compound	system	theory	length of the newly formed P-Ge bond in the product [angstrom]	length of the newly formed H-Sn bond in the product [angstrom]
otherwise H-terminated Ge(001)-(2×1)	reaction PH3(g) → PH2* + H* (dissociative adsorption; PH2 goes to the Ge atom and H to the Sn atom) at the two atoms of one dimer (bare Ge and bare Sn), 2.56 nm² simulation cell	r2SCAN+rVV10	2.34	1.72